Calculated properties

Calculations on a Ga atom (bonded to 5 O; 3.97 Å from the defect) at interstitial H (charge -1; as H on metal; nearest metals Zn at 1.6 Å, Zn at 1.8 Å, Zn at 2.9 Å, In at 3.3 Å and Ga at 3.5 Å) in amorphous multicomponent oxide with In, Ga and Zn cations in a mole ratio of 1:2:1 with r2SCAN meta-GGA (remark: not checked against measurements; a learned potential made the glass; usually not the lowest form at this charge; includes a lasting rearrangement of the glass; without the cell's charged background, about 0.2 eV higher per unit of positive charge; with the core hole its sign may differ) yield an initial-state ΔBE(Ga 1s) vs. the Ga mean in the defect-free film of -0.15 eV and an initial-state Ga 1s core-level shift (CLS) from the same atom's binding energy in the pristine structure of -0.21 eV.
Calculations on atomic Br adsorbate on Si-terminated Mo₃Si(110) with a preadsorbed Si density of 11.8 per nm² (1.35 nm² cell) with rev-vdW-DF2 (remark: this method missed its lab check on clean surfaces; the surface itself rearranges) yield an E_ads (negative if bound) of -3.06 eV and an E_ads − E_ads(clean surface), positive if weaker of -0.12 eV.
Calculations on an Ir dopant on a B site in Al₇BN₈ (No. 8) (an ordered alloy) with HSE06 hybrid DFT (remark: spin-orbit coupling matters here, and is left out; less sure for a partly filled d or f shell; the host's gap may be too narrow) yield an ε(−/2−) − E_v of 3.81 eV, an E_c − ε(−/2−) of 1.23 eV, an ε(2−/3−) − E_v of 4.43 eV and an E_c − ε(2−/3−) of 0.61 eV.
Calculations on Hg-substituted GaAs (F-43m, 1.56% Hg occupancy on the Ga site, 3.4×10²⁰ cm⁻³) (periodic array of neutral dopants, at the undoped r2SCAN lattice, no spin-orbit coupling) with LAK on r2SCAN geometries (remark: the same calculation in HSE06 missed its lab check) yield an optical band gap widening of 0.163 eV, an optical effective mass of the valence-band holes of 0.460 m_0 and an unscreened plasma frequency of 1.01 eV.
With r2SCAN+rVV10, we obtain for a Ru interstitial defect in Mg₃CdTe₄ (No. 215) (an ordered alloy) a shortest Ru–Te bond length, q = +2 of 2.94 Å, a shortest Ru–Te bond length, q = +1 of 2.82 Å, a shortest Ru–Mg bond length, q = 0 of 2.76 Å and a shortest Ru–Te bond length, q = -1 of 2.70 Å.
Calculations on the aqueous conversion of [Cr(CH3N5)(OH)2(H2O)3]⁺ (octahedral, quartet, ligand bound by 1 ring N, protonated at ring N) to [Cr(CH2N5)(OH)(H2O)4]⁺ (octahedral, quartet, ligand bound by 1 ring N) (balanced by liquid water; ligand, in any protonation state: 5-aminotetrazolate) with PBE0-D3(BJ)/SMD//B3LYP-D4 with no outer waters (remark: not checked against measurements) yield a standard Gibbs free energy change at 25 °C of 12.6 kJ mol⁻¹.
With r2SCAN+rVV10, we obtain for the initially bare (0001) surface of α-Al₂O₃ after O → 2 Br exchange at 5.1 O sites per nm² (1.37 nm² cell) (remark: a rebuilt layer, which a real surface needn't reach) a ΔE_vac vs. the unmodified surface (referenced to the potential deep in the slab) of 3.77 eV.
With RPBE//rev-vdW-DF2, we obtain for RuF5 adsorbed on Ru/Si-terminated CsCl-type RuSi(110) precovered with 7.2 CH3 per nm² (0.97 nm² cell) (remark: the same calculation in rev-vdW-DF2 missed its lab check on clean surfaces; the surface itself rearranges; the layer rearranges into a higher form than its reference, and a lower one may exist; an adsorbed state may be short-lived) an E_ads − E_ads(clean surface), positive if weaker of 3.02 eV.
With HSE06 hybrid DFT, we obtain for a La dopant on a Zr site neighboring a F dopant on an O site in HfZrO₄ (No. 7) (polar orthorhombic phase, Hf and Zr in alternate (001) planes, charge -1, spin 1/2, on the O site with 1 Hf and 2 Zr at a mean 2.11 Å, about C1 symmetry, nucleus: La with 7 O at 2.21 to 2.91 Å and 1 F at 2.45 Å, part of the defect, 4.02 Å from the atom with the most spin) (remark: hardly checked against measurements for such a metal; this charge is never the stable one; the isotropic part lacks core polarization) an eigenvalue of the ¹³⁹La hyperfine interaction tensor with the smallest absolute value of -0.74 MHz, a middle eigenvalue of the ¹³⁹La hyperfine interaction tensor (ordered by absolute value) of -1.14 MHz and a largest-magnitude principal value of the ¹³⁹La hyperfine tensor of -1.30 MHz.
With ωB97M-V/SMD//B3LYP-D4, we obtain for HF attack on the Si-O bond of Si(OH)₂-O in the Si(OH)₂O(SiH₂O)₃ ring, a cluster model of SiO₂, in water (3 further explicit waters, etchant at 1 mol/L, associative path) (remark: this method missed its lab check) an electronic energy of TS1 (Si–F bond formation and 3 H transfers) relative to the separated reactants of -8.7 kJ mol⁻¹, an electronic energy of INT1 (adduct) relative to the isolated reactants of -51.4 kJ mol⁻¹, a ΔE(TS2, H transfer) relative to separated reactants of -38.4 kJ mol⁻¹, a ΔE_elec of INT2 (adduct) vs. separated reactants of -38.3 kJ mol⁻¹ and an electronic energy of TS3 (H transfer) relative to the separated reactants of -21.6 kJ mol⁻¹.
Calculations on the gas-phase dissociative ionization e⁻ + Hf(NMe2)(OEt) → Hf(OEt) + NMe2⁺ (rearranged) + 2 e⁻ with CCSD(T)//ωB97X-D3(BJ) (remark: not checked against measurements) yield an E_th (thermochemical, 0 K) of 9.71 eV.
Calculations on a H interstitial defect neighboring a Ta dopant on a Hf site in ferroelectric orthorhombic HfO₂ (charge -3, spin 1/2, about C1 symmetry, nucleus: Ta with 1 H at 1.79 Å and 6 O at 2.11 to 2.35 Å, part of the defect and with the most spin) with DD-PBE0 on HSE06 geometries (remark: transition-metal guests' couplings missed their lab check; much of the isotropic part may be the PAW potential's error; the PAW potential made test molecules' isotropic parts too large; the electron may be partly the host's own; the orbital term is left out, and may be large; the isotropic part lacks core polarization) yield a ¹⁸¹Ta isotropic hyperfine constant a of -363 MHz.